DFT results

[G₀W₀@r2SCAN (with r2SCAN's spin-orbit coupling added)] monoclinic TlSeH in P2₁/m: calculated minimum direct band gap (G0W0+SOC) = 1.82 eV, calculated minimum direct gap minus fundamental gap from G0W0 with spin-orbit coupling = 0.12 eV